formula, space group, case, functional, result, lab value
Sr4TiCr6O16, I-43m, -, PBE+U, lattice parameter a 10.07 Å, -
trigonal Al2InAs3, "P3m1, No. 156", -1% (0001) biaxial strain, r²SCAN, lattice parameter a 4.071 Å; length of lattice vector c 10.15 Å; mass per unit volume 4.487 g/cm3; average nearest-neighbour interatomic distance 2.475 Å; minimum first-shell distance around In 2.568 Å; longest In bond length in the first coordination shell 2.635 Å, -
orthorhombic Ta2NbTiSi8, "C222, No. 21", -2.4% (010) biaxial strain, PBE, lattice parameter a 4.691 Å; length of lattice vector b 8.521 Å; length of lattice vector c 16.93 Å; mass per unit volume 7.136 g/cm3; average nearest-neighbour interatomic distance 2.493 Å; minimum first-shell distance around Ti 2.523 Å, -
Ga2AlN3, P3m1, -, PBEsol, lattice parameter a 3.159 Å; length of lattice vector c 15.37 Å; mass per unit volume 5.211 g/cm3; average nearest-neighbour interatomic distance 1.920 Å, -
orthorhombic BiSbTe3, "Immm, No. 71", -, PBE, lattice parameter a 4.480 Å; length of lattice vector b 6.432 Å; length of lattice vector c 23.19 Å; mass per unit volume 7.092 g/cm3; average nearest-neighbour interatomic distance 3.122 Å, -
trigonal SnHf3S8, "P-3m1, No. 164", +3% (0001) biaxial strain, PBE+D3(BJ), lattice parameter a 3.723 Å; length of lattice vector c 22.74 Å; mass per unit volume 5.538 g/cm3; average nearest-neighbour interatomic distance 2.572 Å; minimum first-shell distance around S 2.563 Å; longest S bond length in the first coordination shell 2.597 Å, -
TiOBr, -, sheet, PBEsol, lattice parameter a 3.336 Å; length of lattice vector b 3.999 Å; average nearest-neighbour interatomic distance 2.187 Å; thickness between the outermost atoms 5.131 Å, -
monoclinic SnSiGe8C2, "Cm, No. 8", +0.8% (010) biaxial strain, PBEsol, lattice parameter a 20.05 Å; length of lattice vector b 3.779 Å; length of lattice vector c 6.632 Å; mass per unit volume 5.265 g/cm3; average nearest-neighbour interatomic distance 2.216 Å; minimum first-shell distance around Si 1.896 Å, -
GeSb2Te4, -, isolated sheet, PBEsol, lattice parameter a 4.191 Å; average nearest-neighbour interatomic distance 2.951 Å; thickness between the outermost atoms 10.93 Å, -
orthorhombic AgLiGeO3, "Pmm2, No. 25", uniaxially strained by +1% along [001], PBE, lattice parameter a 3.080 Å; length of lattice vector b 10.65 Å; length of lattice vector c 5.161 Å; mass per unit volume 4.618 g/cm3; average nearest-neighbour interatomic distance 1.870 Å; minimum first-shell distance around Ag 2.241 Å, -
hexagonal In2SeS, "P-6m2, No. 187", -2% (0001) biaxial strain, r2SCAN+D3(BJ), lattice parameter a 3.867 Å; length of lattice vector c 16.87 Å; mass per unit volume 5.180 g/cm3; average nearest-neighbour interatomic distance 2.565 Å; minimum first-shell distance around Se 2.609 Å; longest Se bond length in the first coordination shell 2.609 Å, -
tetragonal TlMg2Sr, "P4/mmm, No. 123", -, PBEsol, lattice parameter a 3.914 Å; length of lattice vector c 7.509 Å; mass per unit volume 4.918 g/cm3; average nearest-neighbour interatomic distance 3.224 Å, -
cubic AlSb, -, uniaxially strained by +0.5% along [111], PBEsol, lattice parameter a 6.174 Å; mass per unit volume 4.198 g/cm3; average nearest-neighbour interatomic distance 2.672 Å; minimum first-shell distance around Sb 2.672 Å; longest Sb bond length in the first coordination shell 2.678 Å; ⟨ε⊥⟩ -0.110 %, "unstrained AlSb (F-43m): a = 6.13 Å (single crystal, 300 K); unstrained AlSb (cubic, F-43m): density = 4.26 g/cm³ (298 K)"
RbAlO2, Pna21, -1% biaxial strain in the (001) plane, PBE, lattice parameter a 5.632 Å; length of lattice vector b 7.880 Å; length of lattice vector c 5.774 Å; mass per unit volume 3.744 g/cm3; average nearest-neighbour interatomic distance 2.047 Å; minimum first-shell distance around Rb 2.881 Å, -
monoclinic VNbTi2N4, "C2/m, No. 12", +1.2% (001) biaxial strain, PBEsol, lattice parameter a 10.04 Å; length of lattice vector b 3.023 Å; length of lattice vector c 5.122 Å; mass per unit volume 6.409 g/cm3; average nearest-neighbour interatomic distance 2.066 Å; minimum first-shell distance around Ti 2.030 Å, -
Er3Mn3Sb4, Fdd2, -, PBE, lattice parameter a 13.68 Å; length of lattice vector b 13.92 Å; length of lattice vector c 9.751 Å, -
InGa2AlO6, Cm, +2% uniaxial strain along [010], PBEsol, lattice parameter a 12.31 Å; length of lattice vector b 3.157 Å; length of lattice vector c 5.911 Å; mass per unit volume 5.608 g/cm3; average nearest-neighbour interatomic distance 1.881 Å; minimum first-shell distance around O 1.830 Å, -
rhombohedral AlInSc2O6, "R3, No. 146", -1% (0001) biaxial strain, r²SCAN, lattice parameter a 5.206 Å; length of lattice vector c 13.98 Å; mass per unit volume 4.973 g/cm3; average nearest-neighbour interatomic distance 1.972 Å; minimum first-shell distance around Sc 2.034 Å; longest Sc bond length in the first coordination shell 2.201 Å, -
tetragonal Ti2ZrHfO8, "I-4, No. 82", -, PBE, lattice parameter a 4.984 Å; length of lattice vector c 10.53 Å; mass per unit volume 6.264 g/cm3; average nearest-neighbour interatomic distance 1.907 Å; minimum first-shell distance around Hf 2.139 Å; longest Hf bond length in the first coordination shell 2.268 Å, -
2H-AlP, -, -, PBEsol, lattice parameter a 3.861 Å; length of lattice vector c 6.339 Å; mass per unit volume 2.352 g/cm3; average nearest-neighbour interatomic distance 2.366 Å; minimum first-shell distance around P 2.366 Å; longest P bond length in the first coordination shell 2.376 Å, "AlP (zincblende, F-43m): density = 2.401 g/cm³"
monoclinic Sn2Ge3S2Te3, "Cm, No. 8", uniaxially strained by -2.4% along [010], r²SCAN, lattice parameter a 7.784 Å; length of lattice vector b 4.061 Å; length of lattice vector c 17.18 Å; mass per unit volume 5.535 g/cm3; average nearest-neighbour interatomic distance 2.702 Å; minimum first-shell distance around Sn 2.703 Å, -
hexagonal SnMo3S8, "P-6m2, No. 187", -, r2SCAN+D3(BJ), lattice parameter a 3.274 Å; length of lattice vector c 24.49 Å; mass per unit volume 4.843 g/cm3; average nearest-neighbour interatomic distance 2.446 Å, -
rhombohedral SnCu2Ag, "R-3m, No. 166", pressure: 3 GPa, r²SCAN, lattice parameter a 4.438 Å; length of lattice vector c 21.68 Å; mass per unit volume 9.528 g/cm3; average nearest-neighbour interatomic distance 2.648 Å; minimum first-shell distance around Sn 2.627 Å; longest Sn bond length in the first coordination shell 3.257 Å, -
rhombohedral ZrHfO4, "R-3m, No. 166", -, PBEsol, lattice parameter a 3.572 Å; length of lattice vector c 17.50 Å; mass per unit volume 8.595 g/cm3; average nearest-neighbour interatomic distance 2.183 Å, -